Simulation summary

trigonal ordered SnS0.5Se1.5 (P-3m1, no. 164), -1.5% (0001) biaxial strain by PBE+D3(BJ) => mean atomic volume 24.4 Å3/atom
monoclinic V6Ag3O13 (C2/m, no. 12) by PBE+U => maximum site-projected spin moment 1.530 Bohr magnetons
monoclinic Na2ZnHfO4 (C2/m, no. 12), sheared by +2.4% between the [010] and [100] axes by SevenNet-l3i5+D3(BJ) (machine-learned potential) => lowest Γ-point phonon frequency excluding acoustic modes (imaginary reported as negative) 102.8 cm-1
orthorhombic ordered Hf0.25Ti0.75O2 (Immm, no. 71), +0.75% (001) biaxial strain by GFN1-xTB (tight binding) (remark: doubtful) => effective mass of electrons 2.06 m₀
cubic VNiSi (F-43m, no. 216) by PW91 => net magnetic moment μ 0.32 μ_B/atom
zinc-blende CdS (F-43m), -0.5% biaxial strain in the (110) plane by PBEsol => lowest Γ-point phonon frequency excluding acoustic modes (imaginary reported as negative) 236.0 cm-1
GeSc2Se2Te2, 2D form by rVV10 => calculated bandgap 0.00 eV
monoclinic ordered CdScIn0.5Ga0.5O4 (C2/m, no. 12), -2% (010) biaxial strain by PBE => mean atomic volume 13.0 Å3/atom
AuCu3Sn4 (P-3m1), +2.4% shear strain between [11-20] and [1-100] by PBE => mean density of states in a window of roughly ±0.2 eV centred on EF 0.353 states/eV per atom, ΔE vs. the undeformed cell 0.768 meV atom⁻¹, shear stress τ 0.524 GPa
monoclinic ordered W0.75Mo0.25SeTe0.75S0.25 (Pm, no. 6), sheared by +3.38% between the [100] and [010] axes by LDA => harmonic average of the effective mass of holes over crystal directions 1.137 m₀
hexagonal ordered Ba0.5Sr0.5MnO3 (P-6m2, no. 187), FM state by r2SCAN => heat of formation -2.59 eV atom⁻¹
orthorhombic MgZn2O3 (Imm2, no. 44), uniaxial [001] strain of +1.2% by PBEsol => ΔE vs. the undeformed cell 0.273 meV atom⁻¹, uniaxial stress σ (positive in tension) 0.681 GPa